According to HSE06 + one-dimensional multiphonon theory, a pair made of arsenic at a substitutional site and bismuth at a substitutional site in Ge (germanium) (net spin 0 μB at charge +2 and 1 μB at charge +1) (remark: one charge is never the lowest (negative U); the pair isn't bound at some charges; other routes probably dominate; such values missed their lab check badly, and real capture can be far faster) has a direct multiphonon capture cross-section at 300 K (hole capture at charge +1) of 3.1e-18 cm², a direct multiphonon capture cross-section at 150 K (hole capture at charge +1) of 1.9e-19 cm², a direct multiphonon capture cross-section at 450 K (hole capture at charge +1) of 8.1e-18 cm², a direct multiphonon capture coefficient at 300 K (hole capture at charge +1) of 5.9e-11 cm³/s and an activation energy of the capture cross-section near 300 K (hole capture at charge +1) of 0.08 eV.
At the HISS + one-dimensional multiphonon theory with HSE06 coupling level, the carbon self-interstitial in 3C-carborundum in F-43m (net spin 0 μB at charge +2 and 1 μB at charge +1) (remark: the carrier changes its orbital on the way; such values missed their lab check badly, and real capture can be far faster) shows a direct multiphonon capture cross-section at 300 K (hole capture at charge +1) of 1e-19 cm².
According to HSE06 + one-dimensional multiphonon theory, Nb on Hf's site next to Si on Hf's site in monoclinic HfO2 in P21/c (net spin 1 μB at charge -2 and 2 μB at charge -3) (remark: may be a broken-symmetry spin state; the pair isn't bound at some charges; the carrier changes its orbital on the way; such values missed their lab check badly, and real capture can be far faster) has a direct multiphonon capture cross-section at 300 K (electron capture at charge -2) of 4.7e-19 cm², a direct multiphonon capture cross-section at 150 K (electron capture at charge -2) of 2.1e-20 cm², a direct multiphonon capture cross-section at 450 K (electron capture at charge -2) of 2.3e-18 cm², a direct multiphonon capture coefficient at 300 K (electron capture at charge -2) of 4.4e-12 cm³/s and an activation energy of the capture cross-section near 300 K (electron capture at charge -2) of 0.11 eV.
At the DD-r2SCAN + one-dimensional multiphonon theory with HSE06 coupling level, carbon substituting for aluminum in alpha-aluminum(III) oxide (net spin 2 μB at charge +3 and 1 μB at charge +2) (remark: the repulsion is overstated; such values missed their lab check badly, and real capture can be far faster) shows a direct multiphonon capture cross-section at 300 K (hole capture at charge +2) of 2.2e-20 cm².
According to r2SCAN + one-dimensional multiphonon theory with HSE06 coupling, W on In's site next to Zn on Ga's site in InGaZnO4 in P2/m (with its cations ordered, on the In site with 6 O neighbours at a mean 2.19 Å, net spin 1 μB at charge +1 and 2 μB at charge 0, in a metastable form at charge +1) (remark: one charge would lose its carrier to a band; other routes probably dominate; such values missed their lab check badly, and real capture can be far faster) has a direct multiphonon capture cross-section at 300 K (electron capture at charge +1) of 2.3e-21 cm² and a direct multiphonon capture cross-section at 300 K (hole capture at charge 0) of 1.2e-20 cm².
At the HISS + one-dimensional multiphonon theory with HSE06 coupling level, Os on Ti's site in tetragonal SrTiO3 in I4/mcm (net spin 2 μB at charge 0 and 1 μB at charge -1) (remark: depends on the cell's size; may include a distortion of the host itself; such values missed their lab check badly, and real capture can be far faster) shows a direct multiphonon capture cross-section at 300 K (electron capture at charge 0) of 7.1e-15 cm².
According to HISS + one-dimensional multiphonon theory with HSE06 coupling, tantalum in an interstitial position in β-trisilicon tetranitride in P63/m (net spin 0 μB at charge -1 and 1 μB at charge -2, in a metastable form at charge -1) (remark: one charge is never the lowest (negative U); a lower electronic state was found; the same atoms are lower as another defect; other routes probably dominate; depends on where the coupling is taken; such values missed their lab check badly, and real capture can be far faster) has a direct multiphonon capture cross-section at 300 K (electron capture at charge -1) of 1.5e-22 cm².
According to r2SCAN + one-dimensional multiphonon theory with HSE06 coupling, carbon substituting for oxygen in ZnO (zinc monoxide) (net spin 1 μB at charge +3 and 0 μB at charge +2, in a metastable form at charge +3) (remark: one charge is never the lowest (negative U); from an extrapolated curve; near or past the s-wave limit, so it only shows fast capture; such values missed their lab check badly, and real capture can be far faster) has a direct multiphonon capture cross-section at 300 K (electron capture at charge +3) of 1.6e-12 cm².
At the r2SCAN + one-dimensional multiphonon theory with HSE06 coupling level, rhenium substituting for aluminum in AlN (aluminium nitride) (net spin 1 μB at charge +1 and 0 μB at charge 0) (remark: other routes probably dominate; such values missed their lab check badly, and real capture can be far faster) shows a direct multiphonon capture cross-section at 300 K (electron capture at charge +1) of 5.2e-23 cm².
According to HSE06 + one-dimensional multiphonon theory, an indium–oxygen divacancy in cubic diindium trioxide (on the In site with 6 O neighbours at a mean 2.19 Å, net spin 1 μB at charge +2 and 0 μB at charge +1) (remark: one charge is never the lowest (negative U); a lower electronic state was found; the host also self-traps holes; from an extrapolated curve; the repulsion is overstated; such values missed their lab check badly, and real capture can be far faster) has a direct multiphonon capture cross-section at 300 K (hole capture at charge +1) of 5.6e-21 cm², a direct multiphonon capture cross-section at 150 K (hole capture at charge +1) of 1.3e-22 cm², a direct multiphonon capture cross-section at 450 K (hole capture at charge +1) of 3.2e-20 cm², a direct multiphonon capture coefficient at 300 K (hole capture at charge +1) of 2.9e-14 cm³/s and an activation energy of the capture cross-section near 300 K (hole capture at charge +1) of 0.12 eV.
According to HISS + one-dimensional multiphonon theory with HSE06 coupling, Fe on Sn's site in rutile SnO2 in P42/mnm (net spin 4 μB at charge 0 and 5 μB at charge -1) (remark: other routes probably dominate; such values missed their lab check badly, and real capture can be far faster) has a direct multiphonon capture cross-section at 300 K (electron capture at charge 0) of 2.8e-24 cm².
At the HSE06 + one-dimensional multiphonon theory level, Co on Ti's site in anatase TiO2 in I41/amd (net spin 3 μB at charge 0 and 4 μB at charge -1, in a metastable form at charge 0) (remark: the same atoms are lower as another defect; a lower electronic state was found; other routes probably dominate; depends on where the coupling is taken; such values missed their lab check badly, and real capture can be far faster) shows a direct multiphonon capture cross-section at 300 K (electron capture at charge 0) of 1.4e-22 cm², a direct multiphonon capture cross-section at 150 K (electron capture at charge 0) of 4.3e-23 cm², a direct multiphonon capture cross-section at 450 K (electron capture at charge 0) of 6.6e-22 cm², a direct multiphonon capture coefficient at 300 K (electron capture at charge 0) of 1.8e-15 cm³/s and an activation energy of the capture cross-section near 300 K (electron capture at charge 0) of 0.08 eV.
At the HISS + one-dimensional multiphonon theory with HSE06 coupling level, C on O's site next to interstitial H in β-Ga2O3 in C2/m (on the O site with 3 Ga neighbours at a mean 1.91 Å, net spin 1 μB at charge +2 and 0 μB at charge +1, in a metastable form at charge +1) (remark: it has rearranged away from the named sites; one charge is never the lowest (negative U); the host also self-traps holes; the repulsion is overstated; depends on where the coupling is taken; such values missed their lab check badly, and real capture can be far faster) shows a direct multiphonon capture cross-section at 300 K (hole capture at charge +1) of 3.5e-21 cm².
At the HISS + one-dimensional multiphonon theory with HSE06 coupling level, cobalt substituting for magnesium in MgO (magnesium monoxide) (net spin 0 μB at charge +1 and 1 μB at charge 0, in a metastable form at charge 0) (remark: the spin is unsure; a lower electronic state was found; a real capture probably passes through an excited state; other routes probably dominate; depends on where the coupling is taken; such values missed their lab check badly, and real capture can be far faster) shows a direct multiphonon capture cross-section at 300 K (hole capture at charge 0) of 1.3e-21 cm².
According to HSE06 + one-dimensional multiphonon theory, a boron monovacancy in h-boron nitride (net spin 1 μB at charge 0 and 2 μB at charge -1) (remark: may be a broken-symmetry spin state; other routes probably dominate; such values missed their lab check badly, and real capture can be far faster) has a direct multiphonon capture cross-section at 300 K (hole capture at charge -1) of 6.6e-21 cm², a direct multiphonon capture cross-section at 150 K (hole capture at charge -1) of 1e-20 cm², a direct multiphonon capture cross-section at 450 K (hole capture at charge -1) of 6.9e-21 cm², a direct multiphonon capture coefficient at 300 K (hole capture at charge -1) of 5e-14 cm³/s and an activation energy of the capture cross-section near 300 K (hole capture at charge -1) of -0.01 eV.
According to HSE06 + one-dimensional multiphonon theory, F on N's site next to interstitial H in wurtzite GaN in P63mc (net spin 0 μB at charge +3 and 1 μB at charge +2) (remark: one charge is never the lowest (negative U); the pair isn't bound at some charges; one vibration describes it poorly; from an extrapolated curve; near or past the s-wave limit, so it only shows fast capture; such values missed their lab check badly, and real capture can be far faster) has a direct multiphonon capture cross-section at 300 K (electron capture at charge +3) of 1e-11 cm², a direct multiphonon capture cross-section at 150 K (electron capture at charge +3) of 2.2e-11 cm², a direct multiphonon capture cross-section at 450 K (electron capture at charge +3) of 6.6e-12 cm², a direct multiphonon capture coefficient at 300 K (electron capture at charge +3) of 0.00027 cm³/s and an activation energy of the capture cross-section near 300 K (electron capture at charge +3) of -0.03 eV.